Computed values

r2SCAN with HSE06 band edges gives the Ti3Pt–a-Al2O3 interface (remark: a learned potential made the glass; doubtful) an E_F − E_v at the interface of 4.56 eV. r2SCAN+rVV10 gives BaS (100) [Fm-3m]/InP (110) [F-43m] a W_sep of 0.422 J m⁻², a minimum distance across the interface d_min of 2.59 Å and an interface dipole Δ of -1.54 eV.